Calculated properties

N2H4* + Br* → NH2NH* + HBr* over Mo(110) at an Br precoverage of 5.3 per nm², 1.12 nm² cell by harmonic transition-state theory on rev-vdW-DF2 (remark: this method missed its lab check on clean surfaces' barriers; the layer rearranges into a higher form than its reference, and a lower one may exist; a lower minimum lies just before the saddle) → log10 k_fwd (s⁻¹ per site, unit coverages) at 200 °C -3.8, log10 k_fwd (s⁻¹ per site, unit coverages) at 300 °C -0.8, log10 k_fwd (s⁻¹ per site, unit coverages) at 400 °C 1.3
*CH3C(C)CHC(CH)CH3 + *O → *CH3C(CH)CHC(C)CH2 + *OH on Ru(10-15) by harmonic transition-state theory on r²SCAN+rVV10//rev-vdW-DF2 (remark: the same calculation in rev-vdW-DF2 missed its lab check on barriers) → log10 k_fwd (s⁻¹ per site, unit coverages) at 200 °C -1.9, log10 k_fwd (s⁻¹ per site, unit coverages) at 300 °C 0.7, log10 k_fwd (s⁻¹ per site, unit coverages) at 400 °C 2.5, log10(k_rev/s⁻¹) at 300 °C, per site at unit coverages 2.4